First-principles data

We ran optB86b-vdW on TiNbN<sub>2</sub> in P4/mmm, no. 123 (ε<sub>biax</sub> = -2.4% in the (001) plane) and found that its density of states within about 0.2 eV of the Fermi level is 0.447 states/eV per atom, its mean Fermi velocity is 7.738 10⁵ m/s, its energy relative to the unstrained cell is 28.28 meV/atom and its mean in-plane stress, positive in tension is -19.55 GPa. When a two-dimensional structure of ZrSSe is calculated with PBEsol+SOC, the computed band gap is 0.34 eV. We ran CHGNet 0.3.0 (machine-learned potential) on Ba<sub>4</sub>AlFeNb<sub>2</sub>O<sub>12</sub> in Amm2, no. 38 (ε_[010] = +1.5%, uniaxial) and found that its energy relative to the unstrained cell is 1.510 meV/atom and its uniaxial stress, positive in tension is 2.495 GPa. When a two-dimensional structure of ordered In<sub>0.5</sub>Ga<sub>0.5</sub>S is calculated with MS2 (remark: doubtful), the ionization potential is 6.74 eV.